Computed values

At the HSE06 hybrid DFT level, TiCu2Al (Fm-3m) (+1.6% biaxial strain in the (001) plane) shows a mean density of states in a window of roughly ±0.2 eV centred on E_F of 0.341 states/eV per atom, an average Fermi velocity of 6.285 10⁵ m/s, an elastic strain energy of 1.351 meV/atom and a mean biaxial stress (tension positive) of 1.541 GPa. At the mBEEF level, Cu₂La₂Sb₂N (I4/mmm, no. 139) shows a mean density of states in a window of roughly ±0.2 eV centred on E_F of 0.629 states/eV per atom.